Calculated properties

With PET-MAD-S 1.6 (machine-learned potential), we obtain for CsCa4P2As (P4/mmm) an elastic constant C44 of 2.55 GPa and a Poisson's ratio (Hill average) of 0.274.
Calculations on CsLaIn$_{2}$I$_{6}$ (R3) (+0.8% biaxial strain in the (0001) plane) with rev-vdW-DF2 yield a calculated band gap of 1.99 eV.
Calculations on CaBi$_{2}$ZrO$_{6}$ (R$\bar{3}$) with SCAN+rVV10 yield a volume of 15.1 Å³/atom.
With hybrid DFT (HSE06), we obtain for CaSc$_{2}$Ni$_{3}$ (P4/mmm) a density of states within about 0.2 eV of the Fermi level of 0.542 states/eV per atom.